Simulation summary

* θ-Al2O3 (space group C2/m), N on O's site next to N on O's site, charge -1, spin 1/2, on the O site with 3 Al at a mean 1.79 Å and the O site with 3 Al at a mean 1.79 Å, about C2h symmetry, nucleus: O with 4 Al at 1.80 to 2.05 Å, 2.79 Å from the atom with the most spin, mean of 4 alike: PBEsol on HSE06 geometries (remark: this charge is never the stable one) ¹⁷O hyperfine coupling (Axx + Ayy + Azz)/3 2.76 MHz, anisotropic ¹⁷O hyperfine coupling constant b (A∥ = a + 2b) -0.13 MHz, CQ(¹⁷O) 1.13 MHz, N↑ − N↓ in the atom's Voronoi cell -0.002 electrons
* baddeleyite-type hafnium(IV) oxide, interstitial Ir atom (Ir_i), charge 0, spin 1/2, about C1 symmetry, nucleus: O with 4 Hf at 2.06 to 2.38 Å, 2.54 Å from the atom with the most spin: PBEsol on HSE06 geometries (remark: this charge is never the stable one) ¹⁷O hyperfine coupling (Axx + Ayy + Azz)/3 -6.62 MHz, anisotropic ¹⁷O hyperfine coupling constant b (A∥ = a + 2b) -2.39 MHz, CQ(¹⁷O) -1.03 MHz, N↑ − N↓ in the atom's Voronoi cell 0.016 electrons